DFT results

Gd2CuO4 [I4/mmm], -2.4% uniaxial strain along [100] by HSE03 => net moment 1.99 μB/atom
MnPt₉Au₂ [P4/mmm], +1.5% biaxial strain in the (100) plane by r²SCAN => net moment 0.45 μB/atom
RbCoCrF6 [P312] by PBEsol+SOC => net moment 0.67 μB/atom
Fe₂PdPtTe₈ [C2/m] by r²SCAN (remark: doubtful: the run may have ended in a false, metastable or unconverged electronic or spin state) => net moment 0.22 μB/atom